Simulation summary

Q: What does ωB97M-V//ωB97X-D3(BJ) give for the reactant complex of the gas-phase insertion WH2Cp2 + GeH2 → WH(GeH3)Cp2 (singlet) (remark: not checked against measurements)?
A: The enthalpy minus the summed enthalpies of the isolated reactants, all at 298 K is -89.7 kJ/mol.

Task: estimate the PBE0-D3(BJ)//ωB97X-D3(BJ) result for the reactant complex of the gas-phase protolysis Ir(hfac)(CO)2 + N2H4 → Ir(NH2NH)(CO)2 + Hhfac (singlet; Hhfac: hexafluoroacetylacetone (enol), hfac: hexafluoroacetylacetonate) (remark: not checked against measurements).
Answer: enthalpy minus the summed enthalpies of the isolated reactants, all at 298 K -29.0 kJ/mol

Q: What does PBE0-D3(BJ)//ωB97X-D3(BJ) give for the product complex of the gas-phase ligand exchange Ir(acac)(cod) + Al(CH3)3 → Ir(CH3)(cod) + Al(acac)(CH3)2 (singlet; acac: acetylacetonate, cod: 1,5-cyclooctadiene) (remark: not checked against measurements)?
A: The enthalpy minus the summed enthalpies of the isolated reactants, all at 298 K is -199.0 kJ/mol.

Task: estimate the r2SCAN-D4//ωB97X-D3(BJ) result for the product adduct of the vapor-phase abstraction step CoCl2 + SiCl3 → CoCl + SiCl4 (triplet) (remark: not checked against measurements).
Answer: enthalpy minus the summed enthalpies of the isolated reactants, all at 298 K -138.8 kJ/mol

Q: What does PBE0-D3(BJ)//ωB97X-D3(BJ) give for an intermediate in the gas-phase ligand-exchange reaction WH(O)2Cl + BH3 → WH2(O)2 + BH2Cl (singlet, whose only reacting bonds are the old W-Cl and the new W-H, off the path) (remark: not checked against measurements)?
A: The enthalpy minus the summed enthalpies of the isolated reactants, all at 298 K is -147.0 kJ/mol.

Task: estimate the PW6B95-D3(BJ)//ωB97X-D3(BJ) result for the reactant complex of the gas-phase abstraction Co(Me-amd)2 + OH → Co(CH3NC(CH2)NCH3)(Me-amd) + H2O (quintet; Me-amd: N,N'-dimethylacetamidinate) (remark: not checked against measurements).
Answer: enthalpy minus the summed enthalpies of the isolated reactants, all at 298 K -165.2 kJ/mol

Task: estimate the PBE0-D3(BJ)//ωB97X-D3(BJ) result for the product complex of the gas-phase protolysis Sn(N(CH3)2)4 + N2H4 → Sn(N(CH3)2)3(NH2NH) + HN(CH3)2 (singlet) (remark: not checked against measurements).
Answer: enthalpy minus the summed enthalpies of the isolated reactants, all at 298 K -40.6 kJ/mol

Task: estimate the ωB97M-V//ωB97X-D3(BJ) result for the pre-reactive complex for the protonolysis reaction RhCl3 + HBr → RhBrCl2 + HCl in the gas phase (singlet) (remark: not checked against measurements; a ground state's spin is unsure).
Answer: enthalpy minus the summed enthalpies of the isolated reactants, all at 298 K -50.6 kJ/mol

Task: estimate the ωB97M-V//ωB97X-D3(BJ) result for the reactant complex of the gas-phase oxidative addition Rh(acac)(cod) + CH3OH → RhH(CH3O)(acac)(cod) (singlet; acac: acetylacetonate, cod: 1,5-cyclooctadiene) (remark: not checked against measurements).
Answer: enthalpy minus the summed enthalpies of the isolated reactants, all at 298 K -28.9 kJ/mol

Q: What does PW6B95-D3(BJ)//ωB97X-D3(BJ) give for the reactant complex of the gas-phase protolysis Al(CH3)3 + CH3CH2OH → Al(CH3CH2O)(CH3)2 + CH4 (singlet) (remark: not checked against measurements)?
A: The enthalpy minus the summed enthalpies of the isolated reactants, all at 298 K is -80.4 kJ/mol.

Q: What does PW6B95-D3(BJ)//ωB97X-D3(BJ) give for the pre-reaction complex for the gas-phase abstraction reaction Nb(CH3)3Cl2 + CH3 → Nb(CH3)3Cl + CH3Cl (doublet) (remark: not checked against measurements)?
A: The enthalpy minus the summed enthalpies of the isolated reactants, all at 298 K is -2.3 kJ/mol.

Q: What does PW6B95-D3(BJ)//ωB97X-D3(BJ) give for the product complex of the gas-phase protolysis Cu(P(CH3)3)Cp + HI → Cu(P(CH3)3)I + CpH (singlet) (remark: not checked against measurements)?
A: The enthalpy minus the summed enthalpies of the isolated reactants, all at 298 K is -117.5 kJ/mol.

Task: estimate the PW6B95-D3(BJ)//ωB97X-D3(BJ) result for the gas-phase product complex Ta(N(CH3)2)4(SiHCl2)·HN(CH3)2 from the silylation Ta(N(CH3)2)5 + SiH2Cl2 (singlet) (remark: not checked against measurements).
Answer: enthalpy minus the summed enthalpies of the isolated reactants, all at 298 K -25.2 kJ/mol

Task: estimate the r2SCAN-D4//ωB97X-D3(BJ) result for the pre-reactive complex of the abstraction Al(CH3)3 + O → Al(CH2)(CH3)2 + OH in the gas phase (triplet) (remark: not checked against measurements).
Answer: enthalpy minus the summed enthalpies of the isolated reactants, all at 298 K -196.1 kJ/mol

Q: What does r2SCAN-D4//ωB97X-D3(BJ) give for the pre-reactive complex for the protonolysis reaction InF3 + PH3 → In(PH2)F2 + HF in the gas phase (singlet) (remark: not checked against measurements)?
A: The enthalpy minus the summed enthalpies of the isolated reactants, all at 298 K is -86.1 kJ/mol.

Q: What does r2SCAN-D4//ωB97X-D3(BJ) give for the pre-reaction complex of the gas-phase ligand exchange RuF5 + Al(C2H5)3 → Ru(C2H5)F4 + Al(C2H5)2F (quartet) (remark: not checked against measurements)?
A: The enthalpy minus the summed enthalpies of the isolated reactants, all at 298 K is -227.6 kJ/mol.

Q: What does PBE0-D3(BJ)//ωB97X-D3(BJ) give for the reactant complex of the gas-phase oxidative addition NbCp(CO)3 + CH3OH → NbH(CH3O)Cp(CO)3 (singlet) (remark: not checked against measurements)?
A: The enthalpy minus the summed enthalpies of the isolated reactants, all at 298 K is -93.7 kJ/mol.

Q: What does PBE0-D3(BJ)//ωB97X-D3(BJ) give for the reactant complex of the gas-phase abstraction MoHCp(CO)3 + O → MoCp(CO)3 + OH (triplet) (remark: not checked against measurements)?
A: The enthalpy minus the summed enthalpies of the isolated reactants, all at 298 K is -111.9 kJ/mol.

Q: What does PW6B95-D3(BJ)//ωB97X-D3(BJ) give for the pre-reactive complex for the protonolysis reaction Ta(CH3)3(OH)Cl + H2O → Ta(CH3)3(OH)2 + HCl in the gas phase (singlet) (remark: not checked against measurements)?
A: The enthalpy minus the summed enthalpies of the isolated reactants, all at 298 K is -20.7 kJ/mol.

Q: What does ωB97M-V//ωB97X-D3(BJ) give for the exit-channel complex of the protolysis TaH3I2(g) + H2(g) → TaH4I(g) + HI(g) (singlet) (remark: not checked against measurements)?
A: The enthalpy minus the summed enthalpies of the isolated reactants, all at 298 K is 130.7 kJ/mol.

Q: What does ωB97M-V//ωB97X-D3(BJ) give for an intermediate of the gas-phase oxidative addition Ru(chd)(CO)2 + PH3 → RuH(PH2)(chd)(CO)2 (singlet, with both the old and the new bonds; chd: 1,3-cyclohexadiene) (remark: not checked against measurements)?
A: The enthalpy minus the summed enthalpies of the isolated reactants, all at 298 K is -66.6 kJ/mol.

Q: What does r2SCAN-D4//ωB97X-D3(BJ) give for the product complex of the gas-phase protolysis Rh(EtCp)(cod) + N2H4 → Rh(NH2NH)(cod) + EtCpH (singlet; EtCpH: 1-ethylcyclopentadiene, cod: 1,5-cyclooctadiene) (remark: not checked against measurements)?
A: The enthalpy minus the summed enthalpies of the isolated reactants, all at 298 K is 66.1 kJ/mol.

Task: estimate the PBE0-D3(BJ)//ωB97X-D3(BJ) result for the reactant complex of the gas-phase ligand exchange Pt(acac)2 + BCl3 → Pt(acac)Cl + BCl2OC(CH3)(CHC(CH3)(O)) (singlet; acac: acetylacetonate) (remark: not checked against measurements).
Answer: enthalpy minus the summed enthalpies of the isolated reactants, all at 298 K -12.8 kJ/mol

Task: estimate the ωB97M-V//ωB97X-D3(BJ) result for the post-reaction complex for the gas-phase ligand metathesis NiCl2 + AlH(CH3)2 → NiHCl + Al(CH3)2Cl (triplet) (remark: not checked against measurements).
Answer: enthalpy minus the summed enthalpies of the isolated reactants, all at 298 K -177.2 kJ/mol

Q: What does PW6B95-D3(BJ)//ωB97X-D3(BJ) give for the reactant complex of the gas-phase protolysis CuI + HN(CH3)2 → Cu(N(CH3)2) + HI (singlet) (remark: not checked against measurements)?
A: The enthalpy minus the summed enthalpies of the isolated reactants, all at 298 K is -148.7 kJ/mol.

Task: estimate the r2SCAN-D4//ωB97X-D3(BJ) result for the post-reaction complex for the gas-phase ligand metathesis MoCl5 + In(CH3)3 → Mo(CH3)Cl4 + In(CH3)2Cl (doublet) (remark: not checked against measurements).
Answer: enthalpy minus the summed enthalpies of the isolated reactants, all at 298 K -147.0 kJ/mol

Task: estimate the PBE0-D3(BJ)//ωB97X-D3(BJ) result for an intermediate of the gas-phase ligand exchange TiHBr3 + BH3 → TiH2Br2 + BH2Br (singlet, with both the old and the new bonds) (remark: not checked against measurements).
Answer: enthalpy minus the summed enthalpies of the isolated reactants, all at 298 K -107.9 kJ/mol

Q: What does PBE0-D3(BJ)//ωB97X-D3(BJ) give for the pre-reactive complex for the protonolysis reaction Ti(OH)3Cl + H2O → Ti(OH)4 + HCl in the gas phase (singlet) (remark: not checked against measurements)?
A: The enthalpy minus the summed enthalpies of the isolated reactants, all at 298 K is -33.7 kJ/mol.

Q: What does PW6B95-D3(BJ)//ωB97X-D3(BJ) give for the reactant complex of the oxidative addition Rh(Me-amd)(CO) + HBr → RhH(Me-amd)Br(CO) in the gas phase (singlet; Me-amd: N,N'-dimethylacetamidinate) (remark: not checked against measurements)?
A: The enthalpy minus the summed enthalpies of the isolated reactants, all at 298 K is -69.8 kJ/mol.

Task: estimate the PW6B95-D3(BJ)//ωB97X-D3(BJ) result for the product complex of the gas-phase ligand exchange MoO2F2 + SiH(CH3)3 → MoH(O)2F + SiF(CH3)3 (singlet) (remark: not checked against measurements).
Answer: enthalpy minus the summed enthalpies of the isolated reactants, all at 298 K -66.9 kJ/mol

Q: What does ωB97M-V//ωB97X-D3(BJ) give for the reactant complex of the gas-phase ligand exchange Sc(N(CH3)2)3 + Si2H6 → ScH(N(CH3)2)2 + CH3N(CH3)SiH2SiH3 (singlet) (remark: not checked against measurements)?
A: The enthalpy minus the summed enthalpies of the isolated reactants, all at 298 K is -37.3 kJ/mol.

Task: estimate the PBE0-D3(BJ)//ωB97X-D3(BJ) result for the pre-reaction complex of the gas-phase ligand exchange NbH3F2 + BH3 → NbH4F + BH2F (singlet) (remark: not checked against measurements).
Answer: enthalpy minus the summed enthalpies of the isolated reactants, all at 298 K -171.7 kJ/mol